trigonal Te [P3121, No. 152] was studied in r²SCAN+D4, where its incompressibility equals 21 GPa. In experiments on it, the bulk modulus is 23 GPa (298 K).
ordered Cd0.8Hg0.2Te [R3m, No. 160] (biaxially strained by -1.6% in the (0001) plane) was studied in PBEsol, where its strain perpendicular to the (0001) plane equals 1.346 %.
WAl [Cmcm, No. 63] was studied in PET-OMat-S (machine-learned potential), where its ΔEf equals 0.06 eV atom⁻¹.
TiSiS2 [Pmm2, No. 25] was studied in PBE+D3(BJ), where its ΔEf equals -0.75 eV atom⁻¹.